{"formula": "In4Bi3SbS4", "sg": "P1, no. 1", "xc": "evGW0@r2SCAN", "calculated Eg [eV]": 1.49}
{"formula": "YAg2Zn2", "sg": "I4/mmm, no. 139", "xc": "HSEsol", "calculated Eg [eV]": 0.00}